Calculated properties

PBEsol ΔSCF on r2SCAN+rVV10 geometries gives an O atom (in C6O6W; bonded to C; 4.3 Å above the adsorbate-free surface's top heavy atom; one of 4 alike) of reacted W(CO)6 (turned into C6H2NO6W (with NH2 from the slab, on Si)) on β-Si3N4(0001) with 6.0 NH2 and 6.0 NH per nm² (coverage 0.67 per nm²) (remark: its lab check passed, but had no case like this; other products may be lower) an O 1s core ionization energy (relative to the vacuum level of the surface with no adsorbate, calibrated using one experimental peak) of 537.20 eV.

r2SCAN ΔSCF on r2SCAN+rVV10 geometries gives a surface O atom (bonded to 2 Al, and to Ti of the adsorbate; 0.1 Å above the adsorbate-free surface's top heavy atom; one of 2 alike) beside reacted TiCl4 (split into Cl3Ti (on Al and O) and Cl (on Al)) on bare a-Al$_2$O$_3$ (adsorbed at an areal density of 0.90/nm²) (remark: its lab check passed, but had no case like this; one small patch, and a learned potential made the glass; other products may be lower) an O 1s core ionization energy (relative to the vacuum level of the surface with no adsorbate, calibrated using one experimental peak) of 537.18 eV, an E$_B$(O 1s) − E$_B$(substrate O 1s) of 0.31 eV, an O 1s initial-state shift vs. the substrate line of 0.77 eV and a ΔBE_final(O 1s) vs. substrate peak of -0.46 eV.

r2SCAN ΔSCF on r2SCAN+rVV10 geometries predicts that a surface O atom (bonded to Hf, and to Hf of the adsorbate; accepting an H bond from O; 0.2 Å above the adsorbate-free surface's top heavy atom) beside the adsorbed product of the step (O)2Hf(NMe2)2* + H2O → (O)2Hf(NMe2)(OH)* + HNMe2 (earlier: Hf(NMe2)4 binds at O-H and loses NMe2 as HNMe2, then the grafted group loses NMe2 as HNMe2 to another O-H) on OH-terminated m-HfO$_2$($\bar{1}$11) (terminal OH: 2.3 nm⁻², bridging OH: 2.3 nm⁻²) (adsorbed at an areal density of 0.76/nm²) (remark: its lab check passed, but had no case like this; the product may have lower forms) has an O 1s core ionization energy (relative to the vacuum level of the surface with no adsorbate, calibrated using one experimental peak) of 534.36 eV, an E$_B$(O 1s) − E$_B$(substrate O 1s) of -0.85 eV, an O 1s initial-state shift vs. the substrate line of -0.99 eV and a ΔBE_final(O 1s) vs. substrate peak of 0.14 eV.

r2SCAN ΔSCF on r2SCAN+rVV10 geometries predicts that a surface O atom (bonded to H and Ga, and to Si of the adsorbate; 1.4 Å below the adsorbate-free surface's top heavy atom) beside intact adsorbed SiH3(NMe2) on amorphous InGaZnO4 with 6.9 OH per nm² (coverage 0.86 per nm²) (remark: its lab check passed, but had no case like this; one small patch, and a learned potential made the glass; the surface is metastable, as it has a lower form; partly dissociated, with a bond stretched by over 18%) has an O 1s core ionization energy (relative to the vacuum level of the surface with no adsorbate, calibrated using one experimental peak) of 537.26 eV, an E$_B$(O 1s) − E$_B$(substrate O 1s) of 2.71 eV, an O 1s initial-state shift vs. the substrate line of 1.28 eV and a ΔBE_final(O 1s) vs. substrate peak of 1.43 eV.